Calculated properties

We ran HISS on SnTiZrS6 in R3 and found that its theoretical smallest direct gap is 1.968 eV and its hole mass (harmonic mean over directions) is 0.670 m_e.

When substitutional Zn on the Cu site in Cu2SrO2 in I4_1/amd (1 out of 12) is calculated with DFT-PBEsol, the substitution energy is 0.59 eV.

When a (10-10) film of AlAu5 (~13 Å slab cut parallel to {11-20} of the hexagonal parent structure, with Ag occupying the outermost Au sites) is calculated with DFT-PBEsol, the mean distance to the nearest neighbour is 2.774 Å, the height between the outermost atoms is 11.37 Å and the distance from a replaced site to the nearest atom of the rest of the film is 2.731 Å.

We ran HSE12 on MgSc4C2S in P-6m2 and found that its density of states within about 0.4 eV of the Fermi level is 0.314 states/eV per atom.

When CuAg4 in R-3m is calculated with MACE-MPA-0 (machine-learned potential), the formation energy is 0.06 eV per atom.

We ran DFT-r2SCAN on a (10-10) film of Ca2MgIn6 (about 11 Å thick (on the ordered crystal's own axes)) and found that its density of states within about 0.2 eV of the Fermi level is 0.372 states/eV per atom.

When Zr2Ir2SiGe in Pmn21 is calculated with DFT-PBEsol, the bulk modulus is 211 GPa.

When substitutional Mg on the Nb site in CrB-type niobium monoboride (1 out of 14) is calculated with DFT-r2SCAN, the density of states within about 0.4 eV of the Fermi level is 0.253 states/eV per atom.

We ran EAM (force field) on ZrPd4Al3 in R-3m (remark: doubtful: it relaxed to a cell whose proportions differ from the given one's by over 8%) and found that its volume is 17.1 Å³ per atom.

When the (111) surface of Te in Pm-3m (9.1 Å film) is calculated with DFT-HSE06 (remark: doubtful), the density of states within about 0.2 eV of the Fermi level is 0.611 states/eV per atom.

We ran DFT-PBEsol on substitutional Cu on the Fe site (site 1 of 3) in GaFe in R-3m (1 out of 13) and found that its density of states within about 0.4 eV of the Fermi level is 0.748 states/eV per atom, its spin polarisation near the Fermi level is -37.81 %, its net spin moment of the cell is 21.87 μB and its largest spin moment on one atom is 2.108 μB.

We ran PET-MAD-S 1.6 (machine-learned potential) on HgRbF2Br in P2_1/m and found that its volume is 25.6 Å³ per atom.